Computed values

formula  symmetry  case  theory  remark  result
Sr2AlO3H  I4mm  at 3 GPa  v2-sregTM  -  calculated energy band gap 3.76 eV
Mg4SSe2Te  R3m  -  GGA-PBEsol  without LO-TO splitting  highest Γ-point phonon frequency 368 cm^-1
Tl₂BaPtO₄  I4̄m2  -  r2SCAN+D3(BJ)-ATM  -  formation energy from the elements -1.16 eV/atom
YSc₂InN₄  P4/mmm  (001) plane strained biaxially by +2%, remaining dimensions unchanged  GGA-PBEsol  -  strain energy per atom 12.73 meV per atom; average of the two in-plane principal stresses (tension taken as positive) 8.037 GPa
Li₃Sc₃Ag₃Al₂Ga  Imm2  -  AM05  -  calculated energy band gap 0.00 eV
A15 V₃Ni  -  -  r2SCAN meta-GGA  -  electron-phonon resistivity at 300 K 105.3 μΩ-cm
ordered Cs₀.₅Rb₁.₅PdTe₂  C2  -  PET-OMat-S (machine-learned potential)  -  modulus of rigidity (Hill average) 8.09 GPa; isotropic Young's modulus in the Voigt–Reuss–Hill (VRH) scheme 21.51 GPa; highest Γ-point phonon frequency of the simulation cell 187.7 cm^-1; enthalpy of mixing ΔH_mix from the Immm end members Cs₂PdTe₂ and Rb₂PdTe₂ 2.877 meV per atom; νH 0.329; aggregate compressional wave velocity VP 2.531 km s⁻¹
ordered Mg₀.₅Cd₀.₂₅Zn₀.₂₅O  R3̄m  uniaxial [0001] strain of +2%  r2SCAN meta-GGA  -  average volume per atom 10.4 Å^3/atom
YBiO₂I₂  P4mm  +3% (001) biaxial strain  DFT-LDA  -  average volume per atom 23.4 Å^3/atom
diindium pentatelluride(I)  -  -  DFT-LDA  doubtful  directional harmonic mean hole mass ⟨1/mh*⟩⁻¹ 1.223 m_0
La2Co2SnSi  P4mm  -  N12  -  calculated energy band gap 0.00 eV
Cs₂LaBiS₄  P2/m  -  GGA-PBEsol  -  S-wave velocity of the polycrystalline material 2.079 km s⁻¹; Debye temperature derived from elastic moduli 220.4 K
γ-TiAl  P4/mmm  -  SG4  -  N(E) within ~0.4 eV of EF 0.900 states/eV per atom
LiScPtSn  F4̄3m  -  MACE-MPA-0 (machine-learned potential)  -  formation energy from the elements -0.91 eV/atom
BaK₂HfSe₃S  P1  -  MACE-MPA-0 (machine-learned potential)  -  average volume per atom 34.0 Å^3/atom
Zn2Cd2SSeTe2  Fmm2  -  Stillinger-Weber (force field)  -  average volume per atom 27.2 Å^3/atom
Co4Ni4As3P  I4mm  -  HSE06 hybrid DFT  -  enthalpy of mixing ΔH_mix from the P4/nmm end members CoNiP and CoNiAs 6.188 meV per atom
cadmoselite (cadmium selenide)  -  -2% (101̄0) biaxial strain  TPSS  -  strain energy per atom 4.885 meV per atom; average of the two in-plane principal stresses (tension taken as positive) -1.247 GPa
Ag2AlAsS4  P1  +2.4% biaxial strain in the (001) plane  PET-MAD-S 1.6 (machine-learned potential)  without LO-TO splitting  highest Γ-point phonon frequency 500 cm^-1
HfFeNiSi₂  I4̄m2  uniaxial [001] strain of -0.8%  HSE06 hybrid DFT  without LO-TO splitting  highest Γ-point phonon frequency 546 cm^-1
ordered ZnS₀.₄Se₀.₂Te₀.₄  R3m  -  PET-OMat-S (machine-learned potential)  -  lowest ω_opt(Γ) (< 0 if imaginary) 32.68 cm^-1; average κL at 300 K 5.541 W/m·K; lattice thermal conductivity perpendicular to the c axis at 300 K 6.303 W/m·K; lattice thermal conductivity κL along c at 300 K 4.016 W/m·K; isotropic average of the lattice thermal conductivity tensor at 300 K in the absence of isotopic disorder 5.695 W/m·K
Y₃LiAl₂  P4/mmm  -  PET-MAD-S 1.6 (machine-learned potential)  -  C44 41.10 GPa; νH 0.212; aggregate compressional wave velocity VP 4.748 km s⁻¹; S-wave velocity of the polycrystalline material 2.869 km s⁻¹; Debye temperature derived from elastic moduli 325.7 K
SmYO₂Br₂  Imma  +1% (001) biaxial strain  rVV10  -  largest local magnetic moment (spin contribution) 4.956 Bohr magnetons
Y₃TiO  Pm3̄m  keeping the Y₃ZrO lattice  PBEsol+SOC  -  N(E) within ~0.2 eV of EF 1.533 states/eV per atom